Calculated properties

Experimentally, Ti2O3 (R-3c) has a formation enthalpy of -1520.8 kJ/mol, or -3.1525 eV/atom (s-A (low-temperature), 298 K). SCAN gives alpha-Ti2O3 (remark: doubtful: it includes the strain energy of another functional's geometry) a ΔEf of -3.24 eV atom⁻¹.

PBEsol predicts that ZnCd2Sn3O6 (Cm, No. 8) has a ΔEf of -1.28 eV atom⁻¹.

PBEsol predicts that VCoB2 (I-4m2) has a ΔEf of -0.66 eV atom⁻¹.

AM05 gives K2ReICl5 (I4mm) (remark: doubtful: it includes the strain energy of another functional's geometry) a ΔEf of -1.10 eV atom⁻¹.

LDA gives GeSc2S4 (I-4m2, No. 119) a ΔEf of -1.56 eV atom⁻¹.

LDA gives SnSSe (P2_1/m, No. 11) (remark: doubtful: it includes the strain energy of another functional's geometry) a ΔEf of -0.43 eV atom⁻¹.

PBEsol predicts that ordered In0.6Ga0.4P0.8As0.2 (Imm2, No. 44) has a ΔEf of -0.25 eV atom⁻¹.

SevenNet-l3i5 (machine-learned potential) predicts that YSc4Al2InN8 (Pm, No. 6) has a ΔEf of -1.35 eV atom⁻¹.

r2SCAN predicts that PdNiGeSi (Pmn21) (remark: doubtful: it includes the strain energy of another functional's geometry) has a ΔEf of -0.37 eV atom⁻¹.

r2SCAN predicts that TaNbCN (Pmm2, No. 25) has a ΔEf of -0.85 eV atom⁻¹.

SevenNet-l3i5 (machine-learned potential) predicts that a nanosheet of TaWMoS6 (Cm, No. 8) (1 layer) (remark: doubtful: it includes the strain energy of another functional's geometry) has a ΔEf of -0.91 eV atom⁻¹.

TPSS predicts that ordered Sn0.2Ge1.2Si1.6Pb (Pm, No. 6) (remark: doubtful: it includes the strain energy of another functional's geometry) has a ΔEf of 0.34 eV atom⁻¹.